Q: What does r2SCAN+rVV10 give for FrLuSe₂ (space group No. 166)?
A: The energy of formation is -1.92 eV/atom.

Q: What does r2SCAN give for Ca₂Ga₃Pt (space group No. 194)?
A: The field gradient Vzz (Ca) is 1.55 ×10²¹ V/m², the field gradient's asymmetry (Ca) is 0.00, the quadrupole coupling size (Ca) is 1.53 MHz, the highest NQR line (Ca) is 0.328 MHz, the field gradient Vzz (Ga) is -5.81 ×10²¹ V/m² and the field gradient's asymmetry (Ga) is 0.36.

Q: What does r2SCAN+U+rVV10 give for RbFe2AuCl8 (space group P-1)?
A: The electron mass (at 4° from [110]) is 14 m_e and the electron mass (at 3° from [1−10]) is 50 m_e.

Q: What does r2SCAN give for Fe₄Si₄Zr₃ (space group No. 71)?
A: The plasma frequency is 1.92 eV, the rms Fermi velocity is 2.07 ×10⁵ m/s, the resistivity times mean free path is 29.8 ×10⁻¹⁶ Ω m², the lowest plasma frequency is 1.37 eV, the highest plasma frequency is 2.35 eV and the resistivity times mean free path along best axis is 22.2 ×10⁻¹⁶ Ω m².

Task: estimate the r2SCAN+rVV10 result for Ba6Bi2PS (space group P21/c).
Answer: mean Bader basin volume (Ba) 34.3 Å³, mean Bader basin volume (Bi) 67.4 Å³, mean Bader basin volume (P) 42.2 Å³ and mean Bader basin volume (S) 37.1 Å³

Task: estimate the r2SCAN+U result for Na₂Ni₂O₆Pt (space group No. 12).
Answer: electron density of states mass 4.5 m_e, effective density of conduction states at 300 K 2.4e+20 per cm³, distance to the next conduction band of its spin 1.64 eV, hole mass 5.1 m_e, hole density of states mass 7.5 m_e and effective density of valence states at 300 K 5.1e+20 per cm³

Task: estimate the r2SCAN result for LaAcPa2O8 (space group I-4m2).
Answer: electrons per atom (filled shells, Ac 5f) 0.5, band centre from the valence band top (filled shells, Ac 5f) -1.57 eV, electrons per atom (filled shells, Pa 6d) 1.5, band centre from the valence band top (filled shells, Pa 6d) -3.06 eV, electrons per atom (filled shells, Pa 5f) 1.4 and band centre from the valence band top (filled shells, Pa 5f) -1.56 eV

Task: estimate the r2SCAN result for Cu₂RhZr (space group No. 139).
Answer: mean Bader charge (Zr) 1.64 e, mean Bader charge (Rh) -1.03 e and mean Bader charge (Cu) -0.31 e

Q: What does r2SCAN give for Cu₄FeGe₂S₇ (space group No. 5)?
A: The largest spin moment within a sphere is 3.20 μB.

Q: What does r2SCAN+rVV10 give for La6AuTe5 (space group C2/m)?
A: The electrons per atom (filled shells, La 5d) is 2.2, the band centre from the Fermi level (filled shells, La 5d) is -2.66 eV, the electrons per atom (filled shells, La 4f) is 0.2, the band centre from the Fermi level (filled shells, La 4f) is -2.35 eV, the electrons per atom (filled shells, Au 5d) is 9.4 and the band centre from the Fermi level (filled shells, Au 5d) is -4.98 eV.

Q: What does r2SCAN give for SrZnOTe (space group Pnma)?
A: The mean Bader charge (Sr) is 1.54 e, the mean Bader charge (Zn) is 0.96 e, the mean Bader charge (O) is -1.36 e and the mean Bader charge (Te) is -1.14 e.

Q: What does HSE06 give for C28H32Br2CuN8O2 (space group P-1)?
A: The sizes of the largest moments within atomic spheres (Cu) is 0.75 μB.